Li$_7$P$_5$ in I-42m, tetragonal
functional: HSE06
E$_g$^HSE06: 1.66 eV

Ba$_3$Nb$_4$O$_{12}$ in P4/mmm, tetragonal
functional: HSE06
E$_g$^HSE06: 0.00 eV

NaMnSb in P4/nmm, tetragonal
functional: HSE06
E$_g$^HSE06: 1.28 eV

alpha-TiNI
functional: HSE06
E$_g$^HSE06: 0.54 eV

Ni$_2$VReO$_6$ in R3, rhombohedral
functional: HSE06
E$_g$^HSE06: 1.09 eV

KCoO2 in I-42d
functional: HSE06
E$_g$^HSE06: 2.74 eV

NdMnReO$_6$ in P2$_1$, monoclinic
functional: HSE06
remark: 4f levels left out
E$_g$^HSE06: 2.34 eV

MnNbI$_6$ in R3, rhombohedral
functional: HSE06
E$_g$^HSE06: 1.06 eV

Ba$_6$Ni$_2$O$_9$ in I4/m, tetragonal
functional: HSE06
E$_g$^HSE06: 3.12 eV

CrB$_2$O$_4$ in P2$_1$/c, monoclinic
functional: HSE06
E$_g$^HSE06: 4.55 eV

Mg2Co2O(OH)7 in Pm
functional: HSE06
E$_g$^HSE06: 3.78 eV

CoRuBr$_6$ in C2, monoclinic
functional: HSE06
E$_g$^HSE06: 1.34 eV

MnSiF6 in P63/m
functional: HSE06
E$_g$^HSE06: 7.02 eV

Ba$_3$Ti$_2$Tc$_2$O$_{11}$ in Cmm2, orthorhombic
functional: HSE06
E$_g$^HSE06: 2.25 eV

Na$_2$WTcO$_6$ in P2$_1$/c, monoclinic
functional: HSE06
E$_g$^HSE06: 1.19 eV

MnCrO$_4$ in P2$_1$/c, monoclinic
functional: HSE06
E$_g$^HSE06: 1.51 eV

rhombohedral InSe
functional: HSE06
E$_g$^HSE06: 1.25 eV
experiment: band gap = 1.32 eV (rhombohedral, indirect)

ZnCo$_3$S$_4$ in I-42m, tetragonal
functional: HSE06
E$_g$^HSE06: 2.52 eV

Tl2HgF8 in Cm
functional: HSE06
E$_g$^HSE06: 3.18 eV

Be$_2$V$_3$F$_{13}$ in R-3m, rhombohedral
functional: HSE06
E$_g$^HSE06: 3.54 eV

Ba$_2$Pb$_2$Pa$_2$O$_{11}$ in Cmmm, orthorhombic
functional: HSE06
E$_g$^HSE06: 1.35 eV

Mn$_2$FeO$_6$ in P2, monoclinic
functional: HSE06
E$_g$^HSE06: 1.56 eV

Fe$_3$O$_4$ in Imma, orthorhombic
functional: HSE06
E$_g$^HSE06: 0.84 eV

K$_3$NdIr$_2$O$_9$ in P-3m1, trigonal
functional: HSE06
remark: 4f levels left out
E$_g$^HSE06: 1.70 eV